1. Al<sub>7</sub>CaCu<sub>2</sub>La<sub>2</sub> [R-3m]: r2SCAN shortest Cu–Al bond length 2.52 Å, nearest-neighbour Al–Al distance 2.77 Å, shortest Ca–Cu bond length 3.24 Å, shortest La–Al bond length 3.30 Å